Simulation summary

[r2SCAN+U] MnTiO4 [P21/c, no. 14]: bulk modulus B0 = 235 GPa
[r2SCAN] Pr2MgFeO6 [C2/m, no. 12]: bulk modulus B0 = 155 GPa
[r2SCAN] Cu2BeSnTe4 [I-42m, no. 121]: bulk modulus B0 = 53 GPa
[r2SCAN+rVV10] LiSrSb [Pnma, no. 62]: bulk modulus B0 = 37 GPa
[r2SCAN+rVV10] FeGa2Se4 [P-3m1, no. 164]: bulk modulus B0 = 38 GPa
[r2SCAN] TbFe6Al6 [Immm, no. 71]: bulk modulus B0 = 121 GPa
[r2SCAN] CrMnB3 [Cmcm, no. 63]: bulk modulus B0 = 233 GPa
[r2SCAN+rVV10] ordered InAs0.25P0.75 [Amm2, no. 38]: bulk modulus B0 = 68 GPa
[r2SCAN] Mn4C [Pm-3m, no. 221]: bulk modulus B0 = 103 GPa
[r2SCAN] Fe3GaSn2 [P6/mmm, no. 191]: bulk modulus B0 = 107 GPa
[r2SCAN] GaAsO4 [P2/c, no. 13]: bulk modulus B0 = 232 GPa
[r2SCAN+rVV10] RaZnBi2 [I4/mmm, no. 139]: bulk modulus B0 = 38 GPa
[r2SCAN] Rh3ZnB [Pm-3m]: bulk modulus B0 = 211 GPa
[r2SCAN+U] pauflerite (VO(SO4)): bulk modulus B0 = 63 GPa
[r2SCAN] perovskite GdCrO3: bulk modulus B0 = 204 GPa
[r2SCAN] Ir2Cu [P-3m1, no. 164]: bulk modulus B0 = 292 GPa
[r2SCAN] wurtz-kesterite Li2ZnSnSe4: bulk modulus B0 = 35 GPa
[r2SCAN+rVV10] In3TeSe3 [C2/m, no. 12]: bulk modulus B0 = 37 GPa
[r2SCAN+rVV10] Heusler ScNi2Sn: bulk modulus B0 = 147 GPa
[r2SCAN] LiGd4CuO8 [Cmmm, no. 65]: bulk modulus B0 = 136 GPa
[r2SCAN] Sc2Mg3Ag3 [P4/mmm]: bulk modulus B0 = 65 GPa
[r2SCAN+rVV10] Na2MnSnS4 [P2/m]: bulk modulus B0 = 55 GPa
[r2SCAN+rVV10] ScMgIn [P-62m, no. 189]: bulk modulus B0 = 63 GPa
[r2SCAN+rVV10] Rb3In2Sb2 [Immm, no. 71]: bulk modulus B0 = 19 GPa
[r2SCAN] YMg2Au3 [P-3m1, no. 164]: bulk modulus B0 = 85 GPa
[r2SCAN] Zr2Au [I4/mmm, no. 139]: bulk modulus B0 = 128 GPa
[r2SCAN] Bi4CdO9 [P2/c, no. 13]: bulk modulus B0 = 97 GPa
[r2SCAN] Ru5CuAl6 [P-3m1, no. 164]: bulk modulus B0 = 205 GPa
[r2SCAN] La2CuAu2 [C2/m, no. 12]: bulk modulus B0 = 64 GPa
[r2SCAN] FeCo5 [Cmmm, no. 65]: bulk modulus B0 = 205 GPa
[r2SCAN+rVV10] SiS [Pnma, no. 62]: bulk modulus B0 = 30 GPa
[r2SCAN] MgHf3N4 [Pm-3m, no. 221]: bulk modulus B0 = 260 GPa